First-principles data

| formula | case | functional | remark | net Bader charge of the tantalum atom under attack [e] | atoms-in-molecules (AIM) net charge of the leaving oxygen [e] | Bader charge of the molecule-derived Br [e] | Bader effective charge of the H atom that undergoes transfer [e] |
|---|---|---|---|---|---|---|---|
| Ta$_2$O$_5$ glass | reaction Ta-O + HBr → Ta-Br + H-O of one molecule with one Ta-O bond, with the unreacted molecule near a typical 1.93 Å bond between the Ta to be attacked (5 O neighbors) and the leaving O (2 Ta neighbors, bond angle 135°) | r2SCAN+rVV10 | a learned potential made the glass; other bonds change too | 2.90 | -1.20 | -0.12 | 0.19 |